Computed values

* (010)-oriented GaAlB2P4 surface (Cm), 7.0 Å film: r2SCAN VBM depth below vacuum 5.65 eV
* (010)-oriented AgInHfS3 surface (Cmcm), 15.0 Å film: r2SCAN VBM depth below vacuum 5.07 eV
* Ga4NP2Sb (P3m1), (11-20) surface, 3.8 Å film: r2SCAN+D3(BJ)-ATM VBM depth below vacuum 5.69 eV
* (11-20)-oriented InAlSb2 surface (R3m), 11.2 Å film: r2SCAN+rVV10 VBM depth below vacuum 4.95 eV
* (100)-oriented Rb2CaBr4 surface (C2/m), 12.2 Å film: r2SCAN VBM depth below vacuum 6.15 eV
* B2S2O9 (C2), freestanding sheet, 1 layer: LDA VBM depth below vacuum 9.30 eV
* (100)-oriented LaInOSe2 surface (P4/nmm), 6.1 Å film: PBEsol+D3(BJ) VBM depth below vacuum 3.92 eV
* (001)-oriented LiAlH4 surface (I41/a), 10.4 Å film: PBEsol VBM depth below vacuum 6.37 eV
* (010)-oriented SrHOI surface (Pnma), 8.4 Å film: HSE06 VBM depth below vacuum 5.92 eV
* (100)-oriented Ga2STe2 surface (Imm2), 12.3 Å film: HSEsol+SOC VBM depth below vacuum 6.02 eV
* Bi5SbS3Te6, freestanding sheet: HSE06 (remark: doubtful) VBM depth below vacuum 5.45 eV
* MoSeTe (Imm2), freestanding sheet, 1 layer: TASK VBM depth below vacuum 5.00 eV